| compound | symmetry | system | theory | remark | substitution energy [eV] |
|---|---|---|---|---|---|
| Ge2SSe | P3m1 | Cl substituting for S (site 1 of 3), 1 in 12 | HSE06 hybrid DFT | doubtful: it includes the strain energy of another functional's geometry | 0.44 |